DFT results

MgNiSnO₄ (space group Imma); r2SCAN+U; slope of Eg versus pressure: 18.7 meV/GPa; calculated band gap volume deformation potential: -2.95 eV; calculated direct band gap deformation potential ∂Eg,dir/∂ln V: -2.95 eV; logarithmic volume derivative of the magnetic moment: 0.01; modulus of hydrostatic compression: 158 GPa
(Cl₂)(AsF₆) (space group C2/m); r2SCAN+rVV10; electron effective mass along a: 6.7 m0; electron effective mass along b: 8.9 m0
CsMnFeCl₆ (space group P312); r2SCAN+U+rVV10; volume: 30.5 Å^3/atom
CuAl (space group I4₁/amd); DFT (r2SCAN); nearest-neighbour bond length d(Cu–Al): 2.61 Å
Cs₃LiCr₂Cl₉ (space group C2/m); r2SCAN+U+rVV10; ΔE_hull: 38 meV/atom; mass density: 3.65 g cm⁻³
C20H30Cl2O2P2Pt (space group P-1); r2SCAN+rVV10; average Bader volume of Pt: 25.1 Å3; average Bader volume of H: 6.3 Å3; average Bader volume of C: 10.4 Å3; average Bader volume of P: 9.2 Å3; average Bader volume of O: 17.0 Å3; average Bader volume of Cl: 30.1 Å3
HfCo₂RuB (space group P4/mmm); DFT (r2SCAN); electron occupation of the 5d subshell per hafnium atom: 2.8; EF-referenced center of mass of the occupied Hf 5d partial DOS: -3.15 eV; electron occupation of the 3d subshell per cobalt atom: 7.9; EF-referenced center of mass of the occupied Co 3d partial DOS: -2.33 eV; electron occupation of the 4d subshell per ruthenium atom: 7.4; EF-referenced center of mass of the occupied Ru 4d partial DOS: -3.29 eV
Sr2InGaTe5 (space group Cmc21); r2SCAN+rVV10; average Bader volume of Sr: 20.7 Å3; average Bader volume of In: 21.0 Å3; average Bader volume of Ga: 17.5 Å3; average Bader volume of Te: 42.8 Å3
ordered RbGa₀.₅Al₀.₅S₂ (space group Fddd); r2SCAN+rVV10; hole mass along the a-axis: 1.3 m0; hole effective mass along b: 1.5 m0; mh* along c: 22 m0
Ca₃In₂Ga₂ (space group C2/m); DFT (r2SCAN); plasma frequency ωp: 3.32 eV; √⟨v_F²⟩: 5.79 ×10⁵ m/s; ρ·λ: 27.2 ×10⁻¹⁶ Ω m²; lowest Drude plasma frequency: 1.72 eV; largest principal value of ωp: 4.93 eV; ρ × λ (best axis): 13.4 ×10⁻¹⁶ Ω m²
TlNi₂IrO₆ (space group R3); r2SCAN+U; nearest-neighbour bond length d(Ir–O): 1.96 Å; nearest-neighbour bond length d(Ni–O): 2.01 Å; nearest-neighbour bond length d(Tl–O): 2.18 Å
Cu₅Sn (space group C2); DFT (r2SCAN); elastic constant C46: -3.5 GPa
Li₅CuO₂S (space group P4/mmm); DFT (r2SCAN); ΔE_hull: 64 meV/atom; cohesive energy: 3.83 eV atom⁻¹; mass density: 2.42 g cm⁻³
La₃IrSn₃ (space group C2/m); DFT (r2SCAN); avg. Bader charge (La): 1.38 e; avg. Bader charge (Ir): -1.65 e; avg. Bader charge (Sn): -0.83 e
YPt₂GeSi (space group P4/nmm); DFT (r2SCAN); avg. Bader charge (Y): 1.83 e; avg. Bader charge (Pt): -1.55 e; avg. Bader charge (Ge): 0.27 e; avg. Bader charge (Si): 1.00 e
CsTlMo₂O₈ (space group P3̄m1); DFT (r2SCAN); nearest-neighbour bond length d(Mo–O): 1.72 Å; nearest-neighbour bond length d(Tl–O): 2.21 Å; nearest-neighbour bond length d(Cs–O): 3.24 Å